the product complex of the gas-phase abstraction VCl4 + H → VCl3 + HCl (triplet) was studied in ωB97X-D3(BJ), where its vanadium–chlorine distance for the bond that the reaction cleaves equals 2.47 angstrom, its Mayer bond order for the vanadium–chlorine bond that undergoes cleavage in the reaction equals 0.43, its r(H–Cl) for the bond made in the reaction equals 1.29 angstrom and its hydrogen-chlorine bond order from Mayer analysis for the bond that the reaction forms equals 0.93.